Calculated properties

r²SCAN+U run on cubic copper oxyselenite, temperature: 300 finished: 4-phonon to total scattering rate ratio τ_4ph⁻¹/τ_tot⁻¹ for heat-carrying modes (phonon BTE, r2SCAN+U, 300 K) = 34.5 %, phonon mean free path at 50% cumulative lattice thermal conductivity at room temperature (BTE, r2SCAN+U) = 5.9 nm
r²SCAN+U run on molybdenum trifluoride (P6_322), temperature: 300 finished: 4-phonon to total scattering rate ratio τ_4ph⁻¹/τ_tot⁻¹ for heat-carrying modes (phonon BTE, r2SCAN+U, 300 K) = 12.0 %, phonon mean free path at 50% cumulative lattice thermal conductivity at room temperature (BTE, r2SCAN+U) = 34.1 nm
r²SCAN+U run on ZrW3O8 (Pm-3m), temperature: 300 finished: 4-phonon to total scattering rate ratio τ_4ph⁻¹/τ_tot⁻¹ for heat-carrying modes (phonon BTE, r2SCAN+U, 300 K) = 2.4 %, phonon mean free path at 50% cumulative lattice thermal conductivity at room temperature (BTE, r2SCAN+U) = 53.9 nm
r²SCAN+U run on CrGeMoO6 (P4_2nm), temperature: 300 finished: 4-phonon to total scattering rate ratio τ_4ph⁻¹/τ_tot⁻¹ for heat-carrying modes (phonon BTE, r2SCAN+U, 300 K) = 2.5 %, phonon mean free path at 50% cumulative lattice thermal conductivity at room temperature (BTE, r2SCAN+U) = 112.8 nm, enhancement of lattice thermal conductivity by isotopic purification at room temperature (r2SCAN+U) = 3.2 %
r²SCAN+U run on Cu2Pd3O5 (Cccm), temperature: 300 finished: 4-phonon to total scattering rate ratio τ_4ph⁻¹/τ_tot⁻¹ for heat-carrying modes (phonon BTE, r2SCAN+U, 300 K) = 10.1 %, phonon mean free path at 50% cumulative lattice thermal conductivity at room temperature (BTE, r2SCAN+U) = 172.8 nm, enhancement of lattice thermal conductivity by isotopic purification at room temperature (r2SCAN+U) = 6.5 %
r²SCAN+U run on NiCoO2 (R-3m), temperature: 300, grain: 20 finished: 4-phonon to total scattering rate ratio τ_4ph⁻¹/τ_tot⁻¹ for heat-carrying modes (phonon BTE, r2SCAN+U, 300 K) = 7.0 %, phonon mean free path at 50% cumulative lattice thermal conductivity at room temperature (BTE, r2SCAN+U) = 53.5 nm
r²SCAN+U run on copper(II) gallate (I4_1/amd), temperature: 300 finished: 4-phonon to total scattering rate ratio τ_4ph⁻¹/τ_tot⁻¹ for heat-carrying modes (phonon BTE, r2SCAN+U, 300 K) = 19.1 %, phonon mean free path at 50% cumulative lattice thermal conductivity at room temperature (BTE, r2SCAN+U) = 6.6 nm, enhancement of lattice thermal conductivity by isotopic purification at room temperature (r2SCAN+U) = 0.3 %
r²SCAN+U run on MoBO3 (R-3c), temperature: 300 finished: 4-phonon to total scattering rate ratio τ_4ph⁻¹/τ_tot⁻¹ for heat-carrying modes (phonon BTE, r2SCAN+U, 300 K) = 3.1 %, phonon mean free path at 50% cumulative lattice thermal conductivity at room temperature (BTE, r2SCAN+U) = 94.6 nm
r²SCAN+U run on Pt2TiO6 (Pnnm) finished: 4-phonon to total scattering rate ratio τ_4ph⁻¹/τ_tot⁻¹ for heat-carrying modes (phonon BTE, r2SCAN+U, 300 K) = 5.7 %, phonon thermal conductivity over coefficient of linear thermal expansion (κ_ph/α) at room temperature from r2SCAN+U = 4.29 MW/m
r²SCAN+U run on Mg4NiO5 (R-3m), temperature: 300 finished: 4-phonon to total scattering rate ratio τ_4ph⁻¹/τ_tot⁻¹ for heat-carrying modes (phonon BTE, r2SCAN+U, 300 K) = 7.4 %, phonon mean free path at 50% cumulative lattice thermal conductivity at room temperature (BTE, r2SCAN+U) = 22.3 nm, enhancement of lattice thermal conductivity by isotopic purification at room temperature (r2SCAN+U) = 8.3 %
r²SCAN+U run on α-CoV2O6 (C2/m), temperature: 300 finished: 4-phonon to total scattering rate ratio τ_4ph⁻¹/τ_tot⁻¹ for heat-carrying modes (phonon BTE, r2SCAN+U, 300 K) = 9.2 %, phonon mean free path at 50% cumulative lattice thermal conductivity at room temperature (BTE, r2SCAN+U) = 7.9 nm
r²SCAN+U+rVV10 run on CrMoF6 (R-3), temperature: 300 finished: 4-phonon to total scattering rate ratio τ_4ph⁻¹/τ_tot⁻¹ for heat-carrying modes (phonon BTE, r2SCAN+U, 300 K) = 7.8 %, phonon mean free path at 50% cumulative lattice thermal conductivity at room temperature (BTE, r2SCAN+U) = 35.7 nm
r²SCAN+U run on Cu3WO6 (Pa-3), temperature: 300 finished: 4-phonon to total scattering rate ratio τ_4ph⁻¹/τ_tot⁻¹ for heat-carrying modes (phonon BTE, r2SCAN+U, 300 K) = 14.0 %, phonon mean free path at 50% cumulative lattice thermal conductivity at room temperature (BTE, r2SCAN+U) = 42.1 nm
r²SCAN+U run on spinel magnesium chromite, temperature: 300 finished: 4-phonon to total scattering rate ratio τ_4ph⁻¹/τ_tot⁻¹ for heat-carrying modes (phonon BTE, r2SCAN+U, 300 K) = 3.6 %, phonon mean free path at 50% cumulative lattice thermal conductivity at room temperature (BTE, r2SCAN+U) = 251.1 nm
r²SCAN+U run on Ti4V2O11 (P-1), temperature: 300 finished: 4-phonon to total scattering rate ratio τ_4ph⁻¹/τ_tot⁻¹ for heat-carrying modes (phonon BTE, r2SCAN+U, 300 K) = 7.8 %, phonon mean free path at 50% cumulative lattice thermal conductivity at room temperature (BTE, r2SCAN+U) = 24.4 nm
r²SCAN+U run on vanadium(II) fluoride (Pnma), temperature: 300 finished: 4-phonon to total scattering rate ratio τ_4ph⁻¹/τ_tot⁻¹ for heat-carrying modes (phonon BTE, r2SCAN+U, 300 K) = 11.0 %, phonon mean free path at 50% cumulative lattice thermal conductivity at room temperature (BTE, r2SCAN+U) = 26.4 nm
r²SCAN+U run on Mg6Ni3Mn2O12 (C2), temperature: 300 finished: 4-phonon to total scattering rate ratio τ_4ph⁻¹/τ_tot⁻¹ for heat-carrying modes (phonon BTE, r2SCAN+U, 300 K) = 3.5 %, phonon mean free path at 50% cumulative lattice thermal conductivity at room temperature (BTE, r2SCAN+U) = 53.4 nm
r²SCAN+U run on KNi2CoO6 (C2/c) finished: 4-phonon to total scattering rate ratio τ_4ph⁻¹/τ_tot⁻¹ for heat-carrying modes (phonon BTE, r2SCAN+U, 300 K) = 9.4 %
r²SCAN+U run on chromia (Immm), temperature: 300, grain: 20 finished: 4-phonon to total scattering rate ratio τ_4ph⁻¹/τ_tot⁻¹ for heat-carrying modes (phonon BTE, r2SCAN+U, 300 K) = 3.4 %, phonon mean free path at 50% cumulative lattice thermal conductivity at room temperature (BTE, r2SCAN+U) = 110.6 nm
r²SCAN+U run on MgNiO2 (P4/mmm), temperature: 300, grain: 20 finished: 4-phonon to total scattering rate ratio τ_4ph⁻¹/τ_tot⁻¹ for heat-carrying modes (phonon BTE, r2SCAN+U, 300 K) = 7.2 %, phonon mean free path at 50% cumulative lattice thermal conductivity at room temperature (BTE, r2SCAN+U) = 288.3 nm
r²SCAN+U run on NiHfO3 (R3c), temperature: 300 finished: 4-phonon to total scattering rate ratio τ_4ph⁻¹/τ_tot⁻¹ for heat-carrying modes (phonon BTE, r2SCAN+U, 300 K) = 4.0 %, phonon mean free path at 50% cumulative lattice thermal conductivity at room temperature (BTE, r2SCAN+U) = 124.2 nm
r²SCAN+U run on CuBe4O4F (P3m1) finished: 4-phonon to total scattering rate ratio τ_4ph⁻¹/τ_tot⁻¹ for heat-carrying modes (phonon BTE, r2SCAN+U, 300 K) = 10.4 %
r²SCAN+U run on MgVO2 (R-3m), temperature: 300 finished: 4-phonon to total scattering rate ratio τ_4ph⁻¹/τ_tot⁻¹ for heat-carrying modes (phonon BTE, r2SCAN+U, 300 K) = 14.9 %, phonon mean free path at 50% cumulative lattice thermal conductivity at room temperature (BTE, r2SCAN+U) = 35.9 nm
r²SCAN+U run on Mg2Mo3O8 (P6_3mc) finished: 4-phonon to total scattering rate ratio τ_4ph⁻¹/τ_tot⁻¹ for heat-carrying modes (phonon BTE, r2SCAN+U, 300 K) = 2.0 %